First-principles data

Task: estimate the r²SCAN+rVV10 result for C20H12Br5I (space group P-1).
Answer: volume 13.9 Å³/atom

Task: estimate the r²SCAN result for lanthanum rhodium gold germanide (La2Rh4AuGe3) (space group P-4m2, #115).
Answer: unscreened plasma energy of free electrons 3.52 eV, least unscreened plasma energy over polarisations 2.14 eV, lowest plasmon 13.38 eV, plasmonic quality −ε1/ε2 at 633 nm 0.01, sunlight absorbed by an opaque piece 43 % and daylight through a 10 nm film 26 %

Q: What does r²SCAN give for platinum copper silicide (Pt2CuSi4) (space group R-3m, #166)?
A: The nearest neighbours (Pt–Si) is 2.41 Å, the nearest neighbours (Pt–Cu) is 2.50 Å and the nearest neighbours (Cu–Si) is 2.56 Å.

Task: estimate the r²SCAN result for the 193Ir Mössbauer spectrum of Sc2Ir5P2 (space group P4/mmm).
Answer: mean isomer shift against Ir metal -0.03 mm/s

Q: What does r²SCAN+U give for sodium manganese oxide (Na5MnO4) (space group Pmn21, #31)?
A: The bulk modulus is 59 GPa.

Q: What does r²SCAN give for titanium chromium boride (TiCrB2) (space group Amm2, #38)?
A: The electrons per atom (filled shells, Ti 3d) is 2.9, the band centre from the Fermi level (filled shells, Ti 3d) is -2.63 eV, the electrons per atom (filled shells, Cr 3d) is 5.2, the band centre from the Fermi level (filled shells, Cr 3d) is -2.27 eV, the electrons per atom (filled shells, B 2p) is 2.6 and the band centre from the Fermi level (filled shells, B 2p) is -4.46 eV.

Q: What does r²SCAN give for the Sr-Mg-Ir-Zn compound SrMgIrZn2 (space group P4/mmm, #123)?
A: The field gradient Vzz (Sr) is -0.35 ×10²¹ V/m², the field gradient's asymmetry (Sr) is 0.00, the quadrupole coupling size (Sr) is 2.58 MHz, the highest NQR line (Sr) is 0.430 MHz, the field gradient Vzz (Mg) is -4.55 ×10²¹ V/m² and the field gradient's asymmetry (Mg) is 0.00.

Q: What does r²SCAN give for scandium copper arsenide (Sc2CuAs) (space group P21/m, #11)?
A: The shear modulus is 57.3 GPa, the Young's modulus is 144 GPa, the Poisson ratio is 0.26, the density is 5.18 g/cm³, the hydrostatic bulk modulus is 98.6 GPa and the universal anisotropy index is 0.38.

Task: estimate the r²SCAN+U result for LiCoAsO4 (space group Pnma).
Answer: field gradient Vzz (Li) 0.093 ×10²¹ V/m², field gradient's asymmetry (Li) 0.97, quadrupole coupling size (Li) 0.090 MHz, highest NQR line (Li) 0.051 MHz, field gradient Vzz (Co) 10.2 ×10²¹ V/m² and field gradient's asymmetry (Co) 0.38

Task: estimate the r²SCAN result for TlSb(SO4)2 (space group P-3, #147).
Answer: field gradient Vzz (S) -2.65 ×10²¹ V/m², field gradient's asymmetry (S) 0.00, quadrupole coupling size (S) 4.45 MHz and highest NQR line (S) 2.22 MHz

Q: What does r²SCAN give for niobium vanadium iron nitride (Nb2V4Fe3N3) (space group C2/c, #15)?
A: The nearest neighbours (V–N) is 1.93 Å, the nearest neighbours (Nb–N) is 2.25 Å and the nearest neighbours (Fe–Fe) is 2.51 Å.

Q: What does r²SCAN give for Sn2B2O5 (space group P1)?
A: The elastic constant (C24) is -1.7 GPa, the elastic constant (C25) is 2.3 GPa, the elastic constant (C26) is -13.5 GPa, the elastic constant (C34) is 7.7 GPa, the elastic constant (C35) is 18.3 GPa and the elastic constant (C36) is -6.6 GPa.

Q: What does r²SCAN give for silver americium fluoride (Ag3AmF7) (space group Cm, #8)?
A: The energy of formation is -2.24 eV/atom.

Task: estimate the r²SCAN+rVV10 result for francium potassium hydride (Fr3K2H5) (space group C2/m, #12).
Answer: electron density of states mass 0.83 m_e, effective density of conduction states at 300 K 1.9e+19 per cm³, distance to the next conduction band 0.91 eV, hole mass 0.77 m_e, hole density of states mass 0.84 m_e and effective density of valence states at 300 K 1.9e+19 per cm³

Task: estimate the r²SCAN+U result for chromium trifluoride (CrF3) (space group P4/mbm, #127).
Answer: elastic constant (C11) 113 GPa, elastic constant (C12) 61.5 GPa, elastic constant (C13) 11.9 GPa, elastic constant (C33) 336 GPa, elastic constant (C44) 28.9 GPa and elastic constant (C66) 130 GPa

Q: What does r²SCAN+rVV10 give for Ba(OH)Br·2H2O (space group P4/nmm)?
A: The elastic constant (C11) is 71.1 GPa, the elastic constant (C12) is 19.1 GPa, the elastic constant (C13) is 17.0 GPa, the elastic constant (C33) is 39.4 GPa, the elastic constant (C44) is 7.6 GPa and the elastic constant (C66) is 22.0 GPa.

Task: estimate the r²SCAN result for CsKTeO3 (space group P-3m1, #164).
Answer: mean Bader basin volume (Cs) 34.7 Å³, mean Bader basin volume (K) 19.9 Å³, mean Bader basin volume (Te) 24.8 Å³ and mean Bader basin volume (O) 18.8 Å³

Task: estimate the GW (G0W0@HSE06) result for calcium manganese germanide (CaMnGe) (space group P4/nmm, #129).
Answer: calculated band gap 0.72 eV

Task: estimate the r²SCAN+rVV10 shifted to the HSE06 gap result for rubidium scandium neptunium sulfide (Rb3Sc2NpS6) (space group C2/m, #12).
Answer: refractive index at long wavelengths 2.29, electronic permittivity 5.25, refractive index at 589 nm 2.63, birefringence at long wavelengths 0.276, birefringence at 589 nm 0.685 and onset of direct absorption at 1 per μm 1.82 eV

Q: What does r²SCAN give for CaPd6Sb (space group P4/mmm)?
A: The width of hyperbolic range is 0.00 eV and the mean interband ε2 from 800 to 2500 nm is 35.

Q: What does r²SCAN give for the Ca-Cu-In-Sn compound Ca2Cu4InSn3 (space group P-4m2, #115)?
A: The width of hyperbolic range is 0.00 eV and the mean interband ε2 from 800 to 2500 nm is 23.

Task: estimate the r²SCAN+rVV10 result for Ba4N2ICl (space group R-3m, #166).
Answer: field gradient Vzz (N) 0.88 ×10²¹ V/m², field gradient's asymmetry (N) 0.00, quadrupole coupling size (N) 0.434 MHz, highest NQR line (N) 0.325 MHz, field gradient Vzz (I) 14.7 ×10²¹ V/m² and field gradient's asymmetry (I) 0.00

Q: What does r²SCAN shifted to the HSE06 gap give for BaMg2H6 (space group P4/mmm)?
A: The onset of direct absorption at 1 per μm is 3.98 eV, the calculated onset above band gap is 0.51 eV, the onset of direct absorption at 10 per μm is 5.59 eV, the direct absorption at 589 nm is 0.00 per μm and the efficiency of an ideal solar cell 0.5 μm thick by direct absorption is 0.0 %.

Q: What does r²SCAN+rVV10 give for Rb2MgIBr3 (space group Immm, #71)?
A: The hole mass (along b) is 0.65 m_e and the hole mass (along a) is 0.94 m_e.